intermetallic W3Ta2NbAl2 (space group Pm); optPBE-vdW; electronic density of states near the Fermi level (within about 0.2 eV) 0.948 states/eV per atom
intermetallic MgLaAgPb2 (space group I-4m2); TPSS; electronic density of states near the Fermi level (within about 0.2 eV) 0.576 states/eV per atom
intermetallic PtCu3 (space group P4/nmm); MS2; electronic density of states near the Fermi level (within about 0.2 eV) 0.512 states/eV per atom
yttrium nickel aluminum germanide Y2NiAl4Ge2 (space group I4/mmm), -3.6% biaxial strain in (110), no Poisson relaxation; r2SCAN (remark: doubtful); electronic density of states near the Fermi level (within about 0.2 eV) 0.316 states/eV per atom
intermetallic Ca2Pt2Al (space group Immm), ε_[001] = -0.75%, uniaxial; BLYP; electronic density of states near the Fermi level (within about 0.2 eV) 0.426 states/eV per atom; strain energy 0.283 meV atom⁻¹; uniaxial tensile stress (negative in compression) -0.661 GPa
intermetallic Sc2PtPdGa2 (space group P-6m2); HSEsol; electronic density of states near the Fermi level (within about 0.2 eV) 0.300 states/eV per atom
intermetallic Hf5Zn3 (space group P4/mmm), biaxially strained by -2% in the (001) plane; r2SCAN; electronic density of states near the Fermi level (within about 0.2 eV) 0.565 states/eV per atom; average of the two in-plane principal stresses (tension taken as positive) -2.075 GPa
intermetallic Zr2Au4Ga3 (space group C2/m); r2SCAN+SOC; electronic density of states near the Fermi level (within about 0.2 eV) 0.404 states/eV per atom
ScCrW4 (space group Cm); r2SCAN; electronic density of states near the Fermi level (within about 0.2 eV) 0.685 states/eV per atom
intermetallic HfAg5 (space group P4/mmm); HSE06; electronic density of states near the Fermi level (within about 0.2 eV) 0.498 states/eV per atom
titanium bismuth phosphide Ti6Bi2P (space group P-62m); PBEsol; electronic density of states near the Fermi level (within about 0.2 eV) 0.929 states/eV per atom
SnGe2C (space group P3m1); LDA; electronic density of states near the Fermi level (within about 0.2 eV) 0.328 states/eV per atom
Al2Ga3N4P (space group R3m), ε_[0001] = +2.4%, uniaxial; WC; electronic density of states near the Fermi level (within about 0.2 eV) 0.089 states/eV per atom
molybdenum indium aluminum carbide Mo4InAlC2 (space group P-6m2); SOGGA; electronic density of states near the Fermi level (within about 0.2 eV) 0.547 states/eV per atom
intermetallic TaNbPtCo3 (space group R3m); PBEsol; electronic density of states near the Fermi level (within about 0.2 eV) 1.408 states/eV per atom
intermetallic YCoIn (space group C2/m); HSE06 (remark: doubtful: it relaxed to a cell whose proportions differ from the given one's by over 8%); electronic density of states near the Fermi level (within about 0.2 eV) 0.469 states/eV per atom; G_VRH 37.83 GPa; aggregate Young's modulus Y (VRH) 97.31 GPa; Voigt-Reuss-Hill Poisson ratio ν_VRH 0.286; longitudinal wave velocity of the polycrystalline aggregate 4.196 km/s; transverse acoustic velocity v_T in polycrystalline form 2.297 km/s